When MgZnO2 in R-3m, no. 166 is calculated with RPA@r2SCAN, the enthalpy of formation is -2.35 eV/atom.
When SrCo2Al3 in P6/mmm, no. 191 is calculated with MS-B86bl, the enthalpy of formation is -0.18 eV/atom.
When Pd3S2 in R32 is calculated with LDA, the electronic DOS in a window of about ±0.2 eV centered on the Fermi energy is 0.322 states/eV per atom.
When InGa4Sb5 in I-4, no. 82 is calculated with HSE06, the calculated smallest direct gap is 0.633 eV.